First-principles data

We ran PBEsol on AgGa₂Pt₃ in P4/mmm, tetragonal and found that its B_0 is 191 GPa. We ran r²SCAN on Ta-site W in AlSiTa₄ in P4/mcc, tetragonal (1 out of 16) and found that its N(E) within ~0.4 eV of E_F is 0.558 states/eV per atom. When C-site B in C₄NbTi₄ in I4/m, tetragonal (1 out of 16) is calculated with r2SCAN+D3(BJ) (remark: doubtful: it includes the strain energy of another functional's geometry), the substitutional energy is 1.22 eV. When HgCd3S4 in Amm2 is calculated with PET-MAD-S 1.6+D3(BJ) (machine-learned potential), the B_0 is 61 GPa. When Ca-site Ta (11-fold site) in Ca₂CuGe₂ in C2/m, monoclinic (1 out of 12) is calculated with r²SCAN, the cell parameter a is 10.44 Å, the b-axis length is 4.316 Å, the lattice parameter c is 10.43 Å, the average nearest-neighbor distance at the 11-coordinate dopant site is 2.942 Å and the volumetric strain based on volume per atom is -2.804 %. We ran AM05 on the (110) surface of Mn2CoZn in F-43m (6.0 Å film) (remark: doubtful) and found that its N(E) within ~0.2 eV of E_F is 1.313 states/eV per atom, its spin polarization near the Fermi level is 0.37 % and its largest on-site spin moment is 3.472 μB. When AgAl₆ in I4/mmm, tetragonal is calculated with r2SCAN+D4, the N(E) within ~0.2 eV of E_F is 0.324 states/eV per atom. We ran AM05 on CdPbSSe₃Zn₂ in Pmm2, orthorhombic (remark: doubtful: it includes the strain energy of another functional's geometry) and found that its enthalpy of formation is -0.49 eV atom⁻¹. When PtSeTe in P3m1, trigonal is calculated with PBEsol, the cell parameter a is 3.915 Å, the lattice parameter c is 4.924 Å, the ρ_calc is 10.20 g cm⁻³, the average nearest-neighbor distance is 2.600 Å and the separation of the closest pair of atoms is 2.576 Å. We ran r²SCAN on the (110) face of Hf₃MnN in Cmcm, orthorhombic (6.2 Å slab) (remark: doubtful) and found that its γ_surf is 1.83 J/m2. We ran MN15 on AgCu₃Se₈Zn₂Zr₂ in C2, monoclinic (remark: doubtful: it includes the strain energy of another functional's geometry) and found that its formation energy referenced to the Fmm2 phases of Cu₂ZnZrSe₄ and Ag₂ZnZrSe₄ is 1.484 meV/atom. When an atomically thin sheet of PtS₂ in R3̄m, rhombohedral (2 monolayers) is calculated with HSE06+D3 (remark: doubtful), the electron band mass is 0.35 m0. We ran optB88-vdW on CGe₆Sn₅ in Cm, monoclinic and found that its N(E) within ~0.4 eV of E_F is 0.134 states/eV per atom. We ran HSE06 on the (11-20) surface of Co3Cu in R-3m (3.7 Å film) (remark: doubtful: it includes the strain energy of another functional's geometry) and found that its γ_surf is 1.85 J/m2. When an atomically thin sheet of InSb₅Se₄Te₅ in Cm, monoclinic (1L) is calculated with TASK (remark: doubtful), the ionization potential (IP) is 4.90 eV. We ran N12 on Pb substituting for Ag in Ag2IrF6 in P-31m (1 in 6) (remark: doubtful: it includes the strain energy of another functional's geometry) and found that its substitutional energy is -2.71 eV. When the (101̄1) face of AlZn₄ in R3̄m, rhombohedral (9.6 Å slab) is calculated with LDA, the WF is 4.35 eV. When Ca₆O₄S₄V in I4/mmm, tetragonal is calculated with PBEsol, the enthalpy of formation is -2.17 eV atom⁻¹. When an atomically thin sheet of AsCo₂Te₂ is calculated with PBEsol+DMFT, the largest local d moment surviving at long times in the paramagnet is 0.098 μB and the largest unscreened (instantaneous) d-shell local moment is 1.349 μB. We ran r2SCAN+rVV10 on FeNi₃ in P4/nmm, tetragonal and found that its N(E) within ~0.2 eV of E_F is 1.032 states/eV per atom, its spin polarization near the Fermi level is -71.55 % and its largest on-site spin moment is 2.884 μB. Experiment gives FeNi3 (Pm-3m) an ordered moment of 3 μB (for Fe, ordered alloy, approximate value, neutron scattering). We ran HISS on the (101̄1) face of Ag₇Cu₂ in P3̄m1, trigonal (9.7 Å slab) and found that its N(E) within ~0.2 eV of E_F is 0.233 states/eV per atom. We ran WC on a neutral Hf interstitial in vacancy-ordered double perovskite Rb2HfCl6 in Fm-3m (36-atom cell, from the pure elements) (remark: doubtful: it includes the strain energy of another functional's geometry) and found that its E_form is 3.98 eV. When NbW3SSe7 in Pm is calculated with mBEEF, the N(E) within ~0.4 eV of E_F is 0.343 states/eV per atom. When a neutral Cu-on-Ni antisite (next to 2 Cu and 10 Ni) in Ni8Cu3 in C2/m (33-atom cell) is calculated with N12, the N(E) within ~0.4 eV of E_F is 1.450 states/eV per atom, the spin polarization near the Fermi level is -37.10 %, the total magnetization of the cell is 8.627 μB and the largest on-site spin moment is 0.497 μB.